We ran r²SCAN+rVV10 on the (102) surface of AlSb (P-421m) and found that its surface energy per unit area is 0.58 J/m².
When the (101) surface of BaAg2Sn2 (I4/mmm) is calculated with r²SCAN, the surface energy per unit area is 0.70 J/m².
When ZnSi2As2Te2 (211) (#113) is calculated with r²SCAN, the surface energy per unit area is 0.49 J/m².
We ran r²SCAN on pyrite FeS2 (100) (#205) (treated as non-magnetic) and found that its surface energy per unit area is 1.19 J/m².
When TiReO4 (101) (#13) is calculated with r²SCAN+rVV10, the surface energy per unit area is 1.66 J/m².
When AuScO2 (01-12) (#166) is calculated with r²SCAN, the surface energy per unit area is 0.82 J/m².
When Ru2Al4Si (001) (#62) is calculated with r²SCAN, the surface energy per unit area is 1.69 J/m².
When the (110) surface of Sn13O24 (P42/m) is calculated with r²SCAN, the surface energy per unit area is 1.30 J/m².
We ran r²SCAN on cubic Ti3Sb (111) and found that its surface energy per unit area is 1.63 J/m².
We ran r²SCAN on Cr4Ga (20-25) (#166) and found that its surface energy per unit area is 2.09 J/m².
We ran r²SCAN+rVV10 on alpha-WO3 (112) (#129) and found that its surface energy per unit area is 0.65 J/m².
We ran r²SCAN+rVV10 on the (10-15) surface of SnSb2Te4 (P63mc) (remark: perhaps lowered by a distortion) and found that its surface energy per unit area is 0.41 J/m².
We ran r²SCAN+rVV10 on BeSiN2 (010) (#29) and found that its surface energy per unit area is 2.82 J/m².
When DyGaO3 (01-12) (#160) is calculated with r²SCAN (remark: may be polar), the surface energy per unit area is 1.34 J/m².
When CaBi2O6 (11-21) (#162) is calculated with r²SCAN, the surface energy per unit area is 0.78 J/m².
We ran r²SCAN on the (21-31) surface of DyCuIn (P-62m) and found that its surface energy per unit area is 1.33 J/m².